r²SCAN+SOC predicts that Lu substituting for La (next to 3 As, 2 Bi and 1 Te) in La6BiAs3Te2 (P-1) (1 in 18) (remark: doubtful: it includes the strain energy of another functional's geometry) has a ΔE_sub of 0.85 eV.
r2SCAN predicts that a neutral Na-on-Hf antisite defect (site 2 of 2) in Hf₂BiNaO₆ (R3) (pure-element reservoirs, 40-atom supercell) (remark: doubtful: two programs disagree under PBEsol) has an E_form of 10.63 eV.
PBEsol gives FePd4Ni7 (P2/m) a net magnetic moment μ of 0.74 μB per atom.
r2SCAN gives neutral interstitial Ar in ordered LiBa₀.₅Ca₀.₅P (P3̄m1) (pure-element reservoirs, 54-atom supercell) an E_form of 2.93 eV.